DFT results

| Compound | Symmetry | System | Method | Remark | E_form [eV per atom] | experiment |
|---|---|---|---|---|---|---|
| Hg3CdS3Te | No. 160 | - | PBEsol | - | -0.24 | - |
| TaMg2O3 | No. 164 | - | PBEsol | - | -2.37 | - |
| Pd3Si4 | No. 12 | - | SevenNet-l3i5 (machine-learned potential) | - | -0.35 | - |
| UK2O4 | No. 65 | - | r2SCAN | - | -2.79 | UK2O4 (I4/mmm): formation enthalpy -1920.7 kJ/mol, or -2.8438 eV/atom (298.15 K, solution calorimetry) |
| TaHfSiGe | No. 11 | - | optB88-vdW | - | -0.38 | - |
| Y4GeBiSe2 | Imma | Imma order with 62% unlike pairs | r2SCAN | - | -1.60 | - |
| La6Co2Mn | P-31m | - | r2SCAN | - | 0.25 | - |
| FeRhMnHf | No. 93 | - | SevenNet-l3i5 (machine-learned potential) | - | -0.32 | - |
| W3Ge4 | No. 139 | - | rev-vdW-DF2 | doubtful: it includes the strain energy of another functional's geometry | 0.07 | - |
| IrLa4O7 | No. 12 | - | PBEsol | - | -3.00 | - |
| VNb2TaO10 | No. 8 | - | r2SCAN | - | -2.82 | - |
| Au3Cu3Co2 | No. 10 | - | r2SCAN | - | 0.11 | - |
| Ni4Cu3Co | No. 123 | - | SevenNet-l3i5 (machine-learned potential) | - | 0.01 | - |
| LuZn2SbO6 | No. 12 | - | r2SCAN | - | -2.15 | - |
| TcK2FCl5 | No. 107 | - | r²SCAN+SOC | - | -1.66 | - |
| Ni2PdPtFe2 | No. 123 | - | HSE06 | doubtful: it relaxed to a cell whose proportions differ from the given one's by over 8% | -0.27 | - |
| ZrRb2ClBr5 | No. 107 | - | PBEsol | - | -1.82 | - |
| WNb2Si3C6 | No. 156 | - | PET-OMAD-S (machine-learned potential) | - | 0.07 | - |
| Al4Ga2Sb3As3 | No. 156 | - | MACE-MPA-0 (machine-learned potential) | - | -0.28 | - |
| AuTi4AsO2 | No. 187 | - | r2SCAN | - | -1.60 | - |
| W5Mo4 | No. 12 | - | PET-OMat-S (machine-learned potential) | - | -0.01 | - |
| RhNaSe2 | No. 166 | - | LDA | - | -0.70 | - |
| AuMoZr2 | No. 123 | - | SCAN | doubtful: it includes the strain energy of another functional's geometry | -0.49 | - |
| SnGeSe2 | R-3m | - | PET-OMAD-S (machine-learned potential) | - | -0.34 | - |
| KLi3Ta4O12 | Im-3 | - | vdW-DF-cx | - | -2.97 | - |
| HgCu2SiS3Se | No. 8 | - | MACE-MPA-0 (machine-learned potential) | - | -0.37 | - |
| Sn8AuNi | No. 21 | - | PET-OMat-S (machine-learned potential) | - | -0.10 | - |
| W2NbGe2Si4 | No. 42 | - | r²SCAN+D3(BJ) | doubtful: it includes the strain energy of another functional's geometry | -0.27 | - |
| Ce2Pt4ZnSn3 | P-4m2 | - | PET-OMat-S (machine-learned potential) | - | -0.77 | - |
| ZnRu4Cr3 | No. 166 | - | PET-OMat-S (machine-learned potential) | - | 0.09 | - |
| MoMgN2 | No. 187 | - | LDA | doubtful: it includes the strain energy of another functional's geometry | -1.02 | - |
| Cs2GeClBr3 | No. 71 | - | rSCAN | - | -1.58 | - |